DFT results

AgZn2GaSe4 (space group I-42m), [110] axis strained by +2.4%, remaining dimensions unchanged / DFT (r2SCAN) / strain energy Es: 4.221 meV per atom / axial stress under uniaxial loading (tensile positive): 2.319 GPa
Ru7Ir (space group P-6m2) / DFT (PBEsol) / atomic volume: 13.4 Å³ per atom